Computed values

HSE predicts that Mo2Sn2PtS10 (P-3m1) has a total magnetic moment per atom of 0.02 μB per atom.
r2SCAN+rVV10 predicts that MgLu2CoO6 (R-3) has a total magnetic moment per atom of 0.10 μB per atom.
r²SCAN predicts that tetragonal BaFe2Sb2 (barium iron antimonide) (I4/mmm, #139) (remark: not the ground state; doubtful: it relaxed to a cell whose proportions differ from the given one's by over 8%) has a total magnetic moment per atom of 1.23 μB per atom.
HSE12s gives monoclinic Fe-Co-Ni compound Fe2CoNi3 (P2/m, #10) (fixed Fe2CoPt3 cell) a total magnetic moment per atom of 2.01 μB per atom.